{"formula": "Lu₄B₂O₉", "sg": "P2₁/c", "xc": "HSE", "mean atomic volume [Å3/atom]": 11.4}
{"formula": "Mg₂VMoO₆", "sg": "R3", "xc": "r²SCAN", "formation energy per atom [eV/atom]": -2.57}
{"formula": "ordered Sn₀.₂Ge₀.₈Te", "sg": "R3m", "xc": "GGA-PBE", "net magnetization [μB per atom]": 0.00}
{"formula": "LaFe₃N₄", "sg": "I4̄2m", "xc": "r²SCAN", "largest atom-resolved magnetic moment [μB]": 3.15, "net magnetization [T]": 0.00, "abs((N_↑ − N_↓)/(N_↑ + N_↓)) at E_F [%]": 0.0}
{"formula": "CaMn₄O₅", "sg": "I4/m", "xc": "r2SCAN+U", "volumetric mass density [g/cm^3]": 4.91, "energy above the convex hull of competing phases [meV atom⁻¹]": 11}
{"formula": "Rb2SiBrF5", "sg": "I4mm", "xc": "r2SCAN+rVV10", "mean atomic volume [Å3/atom]": 18.6}
{"formula": "Ba₄PdH₂F₆", "sg": "I4/mmm", "xc": "derived from G0W0 from HSE06", "band gap increase from HSE06 to G0W0 [eV]": 0.78}
{"formula": "NbI2Br2", "sg": "Cm", "xc": "r²SCAN", "clamped-ion permittivity ε_∞ computed with the r2SCAN functional": 6.88}